Computed values

- RbSn2(PO4)3 (space group R-3): r²SCAN 4p-projected electron count per Rb site in the occupied bands 6.0, barycentre of the filled part of the Rb 4p band referenced to the valence band edge E_v -7.62 eV, 5s-projected electron count per Sn site in the occupied bands 0.6, barycentre of the filled part of the Sn 5s band referenced to the valence band edge E_v -8.06 eV, 5p-projected electron count per Sn site in the occupied bands 0.9, barycentre of the filled part of the Sn 5p band referenced to the valence band edge E_v -5.49 eV
- Sr₁₂As₆N (space group No. 148): r2SCAN+rVV10 4s-projected electron count per As site in the occupied bands 1.8, band center ε_4s − E_F of occupied As states -10.38 eV, 4p-projected electron count per As site in the occupied bands 4.9, band center ε_4p − E_F of occupied As states -2.32 eV, 2p-projected electron count per N site in the occupied bands 4.9, band center ε_2p − E_F of occupied N states -2.32 eV
- Ag₂SbPS₄ (space group No. 8): r²SCAN 3p-projected electron count per S site in the occupied bands 4.6, barycentre of the filled part of the S 3p band referenced to the valence band edge E_v -3.19 eV
- Nb4CoSi (space group P4/mcc): r²SCAN 4d-projected electron count per Nb site in the occupied bands 4.2, band center ε_4d − E_F of occupied Nb states -2.09 eV, 3d-projected electron count per Co site in the occupied bands 7.8, band center ε_3d − E_F of occupied Co states -2.16 eV, 3p-projected electron count per Si site in the occupied bands 2.9, band center ε_3p − E_F of occupied Si states -3.72 eV
- La3Ag5 (space group Fdd2): r²SCAN 5d-projected electron count per La site in the occupied bands 2.3, band center ε_5d − E_F of occupied La states -1.92 eV, 4f-projected electron count per La site in the occupied bands 0.1, band center ε_4f − E_F of occupied La states -1.95 eV, 4d-projected electron count per Ag site in the occupied bands 9.7, band center ε_4d − E_F of occupied Ag states -5.22 eV
- Rh₃PtGa₂ (space group No. 26): r²SCAN 4p-projected electron count per Ga site in the occupied bands 2.1, band center ε_4p − E_F of occupied Ga states -4.11 eV
- La3YRu8P8 (space group P4/mmm): r²SCAN 4d-projected electron count per Ru site in the occupied bands 7.4, band center ε_4d − E_F of occupied Ru states -3.23 eV, 3p-projected electron count per P site in the occupied bands 3.4, band center ε_3p − E_F of occupied P states -4.97 eV
- AgCrSe₂ (space group No. 160): r²SCAN 4d-projected electron count per Ag site in the occupied bands 9.8, barycentre of the filled part of the Ag 4d band referenced to the valence band edge E_v -3.82 eV, 3d-projected electron count per Cr site in the occupied bands 4.7, barycentre of the filled part of the Cr 3d band referenced to the valence band edge E_v -2.30 eV, 4p-projected electron count per Se site in the occupied bands 4.7, barycentre of the filled part of the Se 4p band referenced to the valence band edge E_v -3.15 eV
- Nb₂WCr (space group No. 123): r²SCAN 4d-projected electron count per Nb site in the occupied bands 4.2, band center ε_4d − E_F of occupied Nb states -2.14 eV, 5d-projected electron count per W site in the occupied bands 5.0, band center ε_5d − E_F of occupied W states -2.11 eV, 3d-projected electron count per Cr site in the occupied bands 5.1, band center ε_3d − E_F of occupied Cr states -1.49 eV
- Sc3GeN (space group P4/mbm): r²SCAN 2p-projected electron count per N site in the occupied bands 4.2, band center ε_2p − E_F of occupied N states -4.63 eV
- NaTl₄In₃Br₈ (space group No. 166): r2SCAN+rVV10 6s-projected electron count per Tl site in the occupied bands 1.9, barycentre of the filled part of the Tl 6s band referenced to the valence band edge E_v -4.74 eV, 6p-projected electron count per Tl site in the occupied bands 0.8, 5s-projected electron count per In site in the occupied bands 1.9, barycentre of the filled part of the In 5s band referenced to the valence band edge E_v -2.83 eV, 5p-projected electron count per In site in the occupied bands 0.9
- V₈CrAl₂ (space group No. 12): r²SCAN 3d-projected electron count per V site in the occupied bands 4.0, band center ε_3d − E_F of occupied V states -1.69 eV, 3d-projected electron count per Cr site in the occupied bands 5.3, band center ε_3d − E_F of occupied Cr states -1.90 eV, 3p-projected electron count per Al site in the occupied bands 2.5, band center ε_3p − E_F of occupied Al states -3.02 eV
- Ag₂HfSn (space group No. 123): r²SCAN 5p-projected electron count per Sn site in the occupied bands 3.1, band center ε_5p − E_F of occupied Sn states -3.12 eV
- La₂AgAu₃Zn₄ (space group No. 115): r²SCAN 5d-projected electron count per La site in the occupied bands 2.4, band center ε_5d − E_F of occupied La states -2.37 eV, 4f-projected electron count per La site in the occupied bands 0.2, band center ε_4f − E_F of occupied La states -1.78 eV, 4d-projected electron count per Ag site in the occupied bands 9.8, band center ε_4d − E_F of occupied Ag states -5.04 eV
- CeCu₃Mn₄O₁₂ (space group No. 204): r2SCAN+U 3d-projected electron count per Mn site in the occupied bands 4.8, band center ε_3d − E_F of occupied Mn states -4.77 eV, 2p-projected electron count per O site in the occupied bands 5.0, band center ε_2p − E_F of occupied O states -4.37 eV
- Li₄MnV₃O₈ (space group No. 12): r2SCAN+U 3d-projected electron count per Mn site in the occupied bands 5.0, barycentre of the filled part of the Mn 3d band referenced to the valence band edge E_v -4.79 eV, 3d-projected electron count per V site in the occupied bands 3.2, barycentre of the filled part of the V 3d band referenced to the valence band edge E_v -2.67 eV, 2p-projected electron count per O site in the occupied bands 5.1, barycentre of the filled part of the O 2p band referenced to the valence band edge E_v -4.54 eV